DFT (r2SCAN) run on Zn₁₁Pb (space group I4₁/amd) finished: volume = 16.0 Å³ per atom